Simulation summary

Crystal	System	Method	Remark	Arrhenius activation energy at 250 °C, relative to the adsorbed state [eV]	log10 of the forward prefactor in s⁻¹ at 250 °C, with the adsorbed state as the initial state	log10 k_fwd (k_fwd in s⁻¹, adsorbed reactant) at 250 °C	log10 of the reactive sticking probability at 250 °C
bare W(110)	reaction ZrCp(NMe2)3 → C11H22N3Zr* + H* (by C-H scission; ZrCp(NMe2)3 = (cyclopentadienyl)tris(dimethylamido)zirconium) at a full inhibitor layer of butanethiol (bound by BuSH → C4H9S* + ½ H2; 6.1 per nm²), less one molecule per cell,, 1.48 nm² cell, gas at 10 Pa	transition-state theory on r2SCAN+rVV10	not checked against measurements; from a constrained structure, not a true saddle; the reference layer relaxed to a lower form; with estimated vibrations	4.71	8.0	-37.4	-51.4